Simulation summary

MoF6 adsorbed on clean Ru(101̄0) (cell footprint 0.92 nm², gas pressure set to 10 Pa) was studied in transition-state theory on optB88-vdW//r2SCAN+rVV10 (remark: not checked against measurements; its electronic state is in doubt; r2SCAN+rVV10's magnetism here may be an artefact), where its log10 θeq of the intact molecule at 250 °C, neglecting reactions equals 0.0. The reaction O-H* + ZrCp(NMe2)3 → O-Zr(C5H5)(NMe2)2* + HNMe2 (ZrCp(NMe2)3 = (cyclopentadienyl)tris(dimethylamido)zirconium) at a full inhibitor layer of (dimethylamino)trimethylsilane (bound by SiMe3(NMe2) + H* → SiC3H9* + C2H7N; 2.5 per nm²), less one molecule per cell, on amorphous HfO₂ surface with an OH density of 6.7 nm⁻² (simulation cell cross-section 1.19 nm²) was studied in r2SCAN+rVV10 (remark: not checked against measurements; a higher saddle may lie on the way; an unconfirmed saddle; one patch of a glass that a learned potential made), where its apparent barrier (transition state vs. separated reactants) equals -0.55 eV and its activation energy Ea referenced to the adsorbed state equals 0.59 eV. The reaction Ru(C5H5)* + H2 → RuH(C5H5)* + H* (with that H on an atom that held the fragment) on β-Si3N4(0001) with 6.0 OH and 6.0 NH per nm², carrying the product of O-H* + RuCp2 → O-Ru(C5H5)* + CpH (cell footprint 1.50 nm², gas pressure set to 10 Pa) was studied in transition-state theory on HSE06-D3(BJ)//r2SCAN+rVV10 (remark: not checked against measurements; a higher saddle may lie on the way; an unconfirmed saddle; from a constrained structure, not a true saddle; the slab has a lower form), where its Arrhenius activation energy for reaction from the adsorbed state (250 °C) equals 0.97 eV, its log10 of the first-order rate constant for reaction of the adsorbed species, in s⁻¹, at 250 °C equals 3.3, its log10 of the rate constant of the reverse reaction in s⁻¹ at 250 °C equals 8.1 and its log10(forward TOF / s⁻¹) at 250 °C, without the back reaction equals -1.5. RuO4 adsorbed on bare Cu(110) (1.08 nm² cell) was studied in transition-state theory on optB88-vdW//r2SCAN+rVV10 (remark: not checked against measurements), where its Arrhenius parameter Ea of molecular desorption at 250 °C equals 3.45 eV, its log10 k_des (k_des in s⁻¹) for desorption of the intact molecule at 150 °C equals -23.8, its log10 k_des (k_des in s⁻¹) for desorption of the intact molecule at 250 °C equals -15.9, its log10 k_des (k_des in s⁻¹) for desorption of the intact molecule at 350 °C equals -10.6 and its log10 k_des (k_des in s⁻¹) for desorption of the intact molecule at 450 °C equals -6.8. Diethylzinc adsorbed on a full inhibitor layer of aniline (bound by aniline → C6H6N* + ½ H2; 4.5 per nm²) on bare TiN(100) (1.78 nm² cell) was studied in rev-vdW-DF2//r2SCAN+rVV10 (remark: not checked against measurements), where its energy change on adsorption of the intact molecule (negative if bound) equals -0.38 eV. MoCl5 adsorbed on a full inhibitor layer of aniline (bound by aniline → C6H6N* + ½ H2; 3.5 per nm²) on (2×1)-O/W(110) with 1/2 ML of O at 3-fold sites (simulation cell cross-section 1.70 nm²) was studied in r2SCAN+rVV10 (remark: the adsorbed precursor is ionized, so this holds only at about one per cell), where its smallest separation between an Cl atom of the molecule and an H atom of an inhibitor equals 2.69 Å, its h(Mo) of the precursor above the uppermost heavy atom of the unperturbed layer equals 3.1 Å and its net Bader charge on the adsorbed molecule equals -0.54 e. The reaction [C2H3O2]* + Ru(acac)2(CO)2 → [C2H3O2]Ru(acac)2(CO)* + CO (Ru(acac)2(CO)2 = bis(acetylacetonato)dicarbonylruthenium) at a full inhibitor layer of acetic acid (bound by AcOH + OH* → C2H3O2* + H2O; 0.7 per nm²) on methylated a-SiO₂ (SiOCH model) with 2.8 Si-CH₃ and 1.4 OH per nm² (simulation cell cross-section 1.45 nm²) was studied in rev-vdW-DF2//r2SCAN+rVV10 (remark: not checked against measurements; crowded by its periodic images; one patch of a glass that a learned potential made; the slab may have a lower form), where its activation energy Ea referenced to the adsorbed state equals 2.93 eV. Within HSE06-D3(BJ)//r2SCAN+rVV10, the reaction O-H* + Ru(EtCp)2 → O-Ru(EtCp)* + EtCpH (Ru(EtCp)2 = bis(ethylcyclopentadienyl)ruthenium) at a full inhibitor layer of bis(dimethylamino)dimethylsilane (bound by SiMe2(NMe2)2 + H* → SiC4H12N* + C2H7N; 2.0 per nm²) on amorphous MoO₃ slab with a surface OH density of 4.1 per nm², modeling the native oxide on molybdenum (simulation cell cross-section 1.46 nm²) (remark: not checked against measurements; a spectator ligand has slipped on or left its metal; one patch of a glass that a learned potential made) is found to have an adsorbed-product state energy with respect to the isolated reactants of 2.29 eV.